Computed values

r2SCAN predicts that V_{Al} (q = 0) in AlAg3Au4 (P4/mmm) (32-atom simulation cell) has a density of states within about 0.4 eV of the Fermi level of 0.266 states/eV per atom.